Simulation summary

| Compound | System | Method | Remark | Shortest bond from adsorbate O to surface Mo [Å] | O-H bond length within the adsorbate [Å] |
|---|---|---|---|---|---|
| OH adsorbed on Mo(110) precovered with 8.9 Cl per nm² | 1.12 nm² cell | rev-vdW-DF2 | the layer rearranges into a higher form than its reference, and a lower one may exist | 2.10 | 0.98 |